formula & space group & system & method & remark & result \\
\hline
amorphous gallium zinc oxide with an atomic Ga:Zn ratio of 1:1 & - & O atom (bonded to 3 Ga at 1.87 to 2.07 Å), defect-free, quenched sample 4 & r²SCAN & such values missed their lab check; a learned potential made the glass & nuclear quadrupole coupling constant C_Q of ¹⁷O 5.09 MHz; electric-field-gradient (EFG) asymmetry η 0.50 \\
O-site C near the a-Al$_2$O$_3$/a-InGa$_3$Zn$_2$O$_8$ interface & - & 1.0 Å into the amorphous InGa3Zn2O8 from interface 1 & r²SCAN & one site in one model; one charge is only metastable; the glass itself may hold the carrier; includes a wider rearrangement of the stack; the same calculation in HSE06 missed its lab check & E$_t$ − E$_v$ (+3/+2), a-InGa$_3$Zn$_2$O$_8$ 1.89 eV; E$_t$ − E$_v$ (+2/+1), a-InGa$_3$Zn$_2$O$_8$ 1.81 eV; E$_t$ − E$_v$ (+1/0), a-InGa$_3$Zn$_2$O$_8$ 1.97 eV; E$_t$ − E$_v$ (0/-1), a-InGa$_3$Zn$_2$O$_8$ 2.58 eV; E$_t$ − E$_v$ (0/-2), a-InGa$_3$Zn$_2$O$_8$ 2.27 eV \\
aqueous-phase attack of the HF$_2$⁻ ion that cleaves the Si–N bond of Si(OH)$_3$-NH$_2$ (a cluster representing silicon nitride) & - & no further explicit waters, etchant at 1 mol/L, associative path & DLPNO-CCSD(T)/CBS//B3LYP-D4 plus ωB97M-V/SMD solvation & this method missed its lab check; with so few waters the barrier may be far off; ωB97M-V's Si-N barriers are far below those from measured etch rates & effective activation Gibbs energy at 25 °C (maximum rise above the lowest preceding minimum, reactants included) 44.2 kJ mol⁻¹; log10 of the per-bond transition state theory rate in s⁻¹ at 25 °C in 1 M etchant 5.0 \\
a-In–Ga–Zn–O with cation ratio In:Ga:Zn = 1:2:1 & - & O atom (neighbours Ga at 1.87 Å (which has 4 O), Zn at 1.92 Å (4 O), Zn at 1.97 Å (4 O), Zn at 2.06 Å (4 O)), defect-free, quenched sample 7 & HSE06 ΔSCF on r2SCAN geometries & not checked against measurements; a learned potential made the glass & O 1s binding energy relative to the average for oxygen in the defect-free film 0.84 eV \\
a-In–Ga–Zn–O with cation ratio In:Ga:Zn = 1:4:1 & - & O atom (neighbours Ga at 1.90 Å (which has 4 O), Ga at 1.92 Å (4 O), In at 2.08 Å (4 O); 2.44 Å from the defect) at an O vacancy (charge 0; the missing O was bonded to 3 Ga; nearest metals Ga at 1.4 Å, Ga at 1.7 Å, Ga at 2.0 Å, Ga at 3.3 Å and Ga at 3.7 Å), 1 eV broadening, energy scale calibrated to ZnO's measured peak & r2SCAN with half a core hole & such values missed their lab check; a learned potential made the glass; includes a lasting rearrangement of the glass & onset energy of the oxygen K-edge NEXAFS spectrum at the 0.25 Mb level 532.32 eV; O K-edge XAS centroid (528–548 eV) 538.80 eV; X-ray absorption peak energy E$_p$ (O K edge, 1st of 3 peaks) 534.0 eV; photon energy of O K-edge absorption peak 2 of 3 537.4 eV; energy of the 3rd of 3 peaks in the O K-edge XAS spectrum 544.1 eV \\
Hf$_2$Si$_2$O$_5$N$_2$ (amorphous) & - & reaction Hf-O + NH3 → Hf-NH2 + H-O of one molecule with one Hf-O bond, at one 1.89 Å bond picked as typical, with the attacked Hf bonded to 3 O and 2 N, and the leaving O to 1 Si and 1 Hf at an angle of 157° to the bond & r2SCAN+rVV10 & a learned potential made the glass & zero-point correction ΔE$_{ZPE}$ for the intact molecule adjacent to the bond before reaction (vs. isolated molecule and pristine glass) 0.13 eV \\
MoC & P-6m2, No. 187 & manganese dopant on a molybdenum site & PBEsol on r2SCAN geometries & not checked against measurements & heat of solution of manganese (references: bulk Mn and bulk Mo) 0.93 eV \\
ZnSnO$_3$ (amorphous) & - & reaction Sn-O + NH3 → Sn-NH2 + H-O of one molecule with one Sn-O bond, at one 2.04 Å bond picked as typical, with the attacked Sn bonded to 6 O, and the leaving O to 2 Sn and 1 Zn at angles of 127° and 128° to the bond & r2SCAN+rVV10 & this method missed its lab check on reaction energies; a learned potential made the glass; other bonds change too; the search is unsure in glasses with a metal; includes a lasting rearrangement of the glass & free energy change of the reaction at 25 °C with every gaseous species at 1 bar 1.59 eV; free energy change of the reaction at 400 °C with every gaseous species at 1 bar 2.27 eV; free energy change of the reaction at 900 °C with every gaseous species at 1 bar 3.12 eV \\
amorphous Ga-Zn oxide (Ga:Zn = 1:2) & - & O atom (bonded to 1 Ga and 3 Zn; 3.56 Å from the defect) at interstitial H (charge -1; as a hydroxyl; nearest metals Ga at 2.4 Å, Zn at 2.5 Å, Zn at 2.5 Å, Zn at 2.7 Å and Zn at 2.7 Å) & HSE06 on r2SCAN geometries & such values missed their lab check; a learned potential made the glass; metals trap two of the electrons, and in HSE06 such forms are almost never as stable as charge +1; includes a lasting rearrangement of the glass & nuclear quadrupole coupling constant C_Q of ¹⁷O 2.38 MHz \\
monoclinic HfO$_2$ & - & oxygen vacancy next to a carbon dopant on an oxygen site, on the O site with 4 Hf neighbours at a mean 2.20 Å and the O site with 3 Hf neighbours at a mean 2.08 Å, net spin 1 μB at charge +3 and 0 μB at charge +2, in a metastable form at charge +3 & DD-r2SCAN & it has rearranged away from the named sites; one charge is never the lowest (negative U) & ΔQ in the one-dimensional configuration coordinate diagram (+3/+2) 3.33 amu^½ Å; maximum atomic displacement between charge states +3 and +2 0.16 angstrom \\
gaseous ScCl2(NHtBu) & - & name: (tert-butylamido)dichloroscandium & ωB97M-V//ωB97X-D3(BJ) & not checked against measurements & vertical IP 9.15 eV; first adiabatic ionization energy (cation relaxes to a rearranged structure) 8.29 eV; EA_vert 0.87 eV; adiabatic electron affinity 1.16 eV; vertical detachment energy (VDE) of the anion 1.37 eV \\
bixbyite In$_2$O$_3$ & - & titanium dopant on an indium site next to a magnesium dopant on an indium site, charge +1, spin 1/2, on the In site with 6 O at a mean 2.18 Å and the In site with 6 O at a mean 2.19 Å, about C1 symmetry, nucleus: In with 6 O at 2.15 to 2.32 Å, 3.65 Å from the atom with the most spin & PBEsol on HSE06 geometries & a lower, rearranged state exists; the isotropic part lacks core polarization & ¹¹⁵In isotropic hyperfine constant -23.3 MHz; anisotropic ¹¹⁵In hyperfine interaction constant b (A∥ = a + 2b) -0.81 MHz \\
free-standing (10-10) film of 4 cation layers cut from hexagonal (P-3m1) La$_2$O$_3$ & - & indexed on a 3.9 × 3.9 × 6.1 Å cell, 2×1 cell, with 2 H2O taken up on each face per 48 Å² cell & HSE06 on r2SCAN+rVV10 geometries & this method missed its lab check; sensitive to the arrangement of H; the k-mesh can miss a band edge & ionisation energy from the bulk band edge (face with the higher vacuum level) 6.21 eV; ionisation potential from the bulk valence band maximum at the lower-vacuum-level face 6.00 eV \\
MgZnO2 & Pmc21 & interstitial Pd, an ordered alloy & HSE06 & a lower state may be missing; a further charge may be stable; this method missed its lab check & upper limit of the stable charge-state range 3 e; lower limit of the stable charge states 0.00 e \\
alpha-quartz SiO$_2$ & - & zirconium dopant on a silicon site next to a hafnium dopant on a silicon site, charge +1, spin 1/2, about C1 symmetry, nucleus: Si with 4 O at 1.59 to 1.63 Å, 3.53 Å from the atom with the most spin & r2SCAN on HSE06 geometries & - & atomic spin population (Voronoi partitioning) 0.000 electrons \\
wurtzite AlN & - & aluminum vacancy next to a zirconium dopant on an aluminum site, charge -1, spin 1/2, about C1 symmetry, nucleus: N with 3 Al at 1.87 to 1.89 Å, with the most spin & PBEsol on HSE06 geometries & - & isotropic ¹⁴N hfcc 18.3 MHz; dipolar hyperfine coupling T of ¹⁴N (A∥ = A$_{iso}$ + 2T) 28.3 MHz; C$_Q$(¹⁴N) 3.95 MHz; atomic spin population (Voronoi partitioning) 0.632 electrons \\
MgO & Fm-3m, No. 225 & titanium dopant on a magnesium site next to a gallium dopant on a magnesium site, charge 0, spin 1/2, about C2v symmetry, nucleus: Ga with 4 O at 2.08 to 2.24 Å, part of the defect, 2.62 Å from the atom with the most spin & PBEsol on HSE06 geometries & this charge is never the stable one; the isotropic part lacks core polarization & isotropic hyperfine parameter a(⁶⁹Ga) -875 MHz; anisotropic part (A∥ − a$_{iso}$)/2 of the ⁶⁹Ga hyperfine interaction 1.93 MHz \\
amorphous In-Ga-Zn oxide (In:Ga:Zn = 2:1:3) & - & O atom (bonded to 1 In and 2 Zn; 3.08 Å from the defect) at an O vacancy with one H 3.7 Å away (charge +1; as H on metal; the missing O was bonded to 3 In and 2 Zn; the metals nearest to the vacant site are Zn at 2.2 Å, In at 2.2 Å, In at 2.3 Å, In at 2.5 Å and Zn at 2.5 Å) & r²SCAN & such values missed their lab check; a learned potential made the glass & nuclear quadrupole coupling constant C_Q of ¹⁷O 3.24 MHz; electric-field-gradient (EFG) asymmetry η 0.80 \\
the reaction CH3NC(CH3)NCH* → CH3NC(CH3)NC* + H* on Co(0001) & - & - & rev-vdW-DF2 & - & TS C···H distance (bond cleavage) 1.62 angstrom; transition-state imaginary-mode wavenumber with immobile slab atoms, sign dropped 752 cm-1; q$_{Bader}$(ads) at the TS -1.04 e; ZPE correction to E$_a$,fwd -0.18 eV \\
bilayer of GaSe-type Ga2SSe (S-Ga-Ga-Se from the bottom) sliding from AbbA BaaB to AbbA CbbC stacking & - & sites lettered from the bottom, anions in capitals & r2SCAN+rVV10 & not checked against measurements & barrier to interlayer sliding starting from AbbA CbbC stacking 11.75 meV per unit cell \\
gaseous OsF4 & - & name: osmium tetrafluoride & binary-encounter-Bethe (BEB) theory on G0W0 levels//ωB97X-D3(BJ) & not checked against measurements; a ground state's spin is unsure & total electron ionization cross section at 100 eV 9.51 Å²; total electron ionization cross section at 200 eV 8.68 Å²; total electron ionization cross section at 500 eV 5.73 Å²; total electron ionization cross section at 1000 eV 3.64 Å² \\
the gas-phase protolysis SnCl2 + (CH3)3CNH2 → Sn((CH3)3CNH)Cl + HCl & - & - & ωB97X-D3(BJ) & - & reaction entropy change ΔS at 298 K and a pressure of 1 bar -30.2 J/(mol K); reaction zero-point energy change ΔE$_{ZPE}$ -12.3 kJ mol⁻¹ \\
the reaction Ir(EtCp)(chd)* → Ir(EtCp)* + chd* on Ir(211) & - & chd: 1,3-cyclohexadiene & rev-vdW-DF2 & this method missed its lab check; an adsorbate's ring lies on the surface, and has nearly left its metal; no saddle was found on the path & ΔE$_{max}$ of the proposed path vs. adsorbed reactant 0.78 eV \\
Si(110) with an overlayer of SiO$_2$ & - & Si atom (bonded to 1 O at 1.66 Å and 3 Si at 2.32 to 2.35 Å; 4.3 Å from the defect's centre; 1.1 Å into the Si from the interface) at interstitial H (charge -1; 2.6 Å into the Si from the interface) in a stack & HSE06 & one small model of the interface & ground-state intrinsic atomic orbital (IAO) charge on the silicon atom 0.52 e \\
elementary step SiH$_3$CH$_3$* → SiH$_2$CH$_3$* + H* on CoSi(100) (Co/Si termination) precovered with 1.9 ethylcyclopentadienyl (EtCp) per nm² & - & 1.56 nm² cell & harmonic transition-state theory on rev-vdW-DF2 & this method missed its lab check on clean surfaces' barriers & base-10 logarithm of the per-site reverse rate constant in s⁻¹ at 300 °C and unit coverages 8.9; log10(reaction probability per collision from the gas) at 300 °C, site blocking by the layer ignored 0.0 \\
single tantalum adatom on copper (111) subjected to 3% in-plane biaxial compression & - & - & PBEsol & not checked against measurements & E$_d$ (hopping, easiest direction) 0.039 eV \\
layer of adsorbed NO on the Al/Cu-terminated (001) facet of η2-CuAl (lattice axes ordered b < c < a) & - & 1.23 nm² cell & r2SCAN+rVV10//rev-vdW-DF2 & not checked against measurements; the surface itself rearranges & average chemisorption or physisorption energy per adsorbate at 4.1 per nm², negative if bound -2.65 eV \\
a-In–Ga–Zn–O with cation ratio In:Ga:Zn = 3:2:1 & - & O atom (bonded to 2 In and 1 Zn; 2.95 Å from the defect) at interstitial H (charge -1; as a hydroxyl; nearest metals In at 2.5 Å, In at 2.6 Å, Ga at 2.6 Å, In at 2.6 Å and In at 2.8 Å) & LAK on r2SCAN geometries & such values missed their lab check; a learned potential made the glass; it may ionize in a larger cell; metals trap two of the electrons, and in HSE06 such forms are almost never as stable as charge +1 & nuclear quadrupole coupling constant C_Q of ¹⁷O 3.60 MHz \\
reaction Rh(cyclo[CH2CH2CHCHCH2CHCHCH])(acac)* → Rh(acac)* + cyclo[CH2CH2CHCHCH2CHCHCH]* on Rh(211) & - & acac: acetylacetonate & harmonic transition-state theory on optB88-vdW//rev-vdW-DF2 & the same calculation in rev-vdW-DF2 missed its lab check on barriers; an adsorbate's ring lies on the surface, and has nearly left its metal & log10 of the forward rate constant in s⁻¹ at 200 °C 7.3; log10 of the forward rate constant in s⁻¹ at 300 °C 8.2; log10 of the forward rate constant in s⁻¹ at 400 °C 8.9 \\
the reaction AlH(CH3)2I* → Al(CH3)2I* + H* on Al/Cu-terminated θ-CuAl2(101) & - & - & RPBE//rev-vdW-DF2 & a bond is so stretched that an adsorbate may be little more than its pieces; the barrier may be far too high, as the path may not begin at the reactant's lowest pose; the path may not begin at the reactant's pose; no saddle was found on the path & ΔE$_{max}$ of the proposed path vs. adsorbed reactant 0.33 eV \\
amorphous indium zinc oxide with an atomic In:Zn ratio of 1:2 & - & In atom (bonded to 6 O; 3.78 Å from the defect) at interstitial H (charge -1; as H on metal; nearest metals Zn at 1.9 Å, In at 1.9 Å, Zn at 1.9 Å, Zn at 3.2 Å and Zn at 3.2 Å) & LAK on r2SCAN geometries & such values missed their lab check, which had only other elements; a learned potential made the glass; usually not the lowest form at this charge; includes a lasting rearrangement of the glass & ¹¹⁵In NMR quadrupolar coupling parameter C_Q -158 MHz \\
bare (111)-oriented gold surface & - & ordered monolayer of the amine C6H7N (R-NH2 → RNH2*, R = phenyl), 4.58 molecules per nm², 2 per cell & rev-vdW-DF2 & not checked against measurements; without the herringbone reconstruction & substrate work function before coating 5.48 eV \\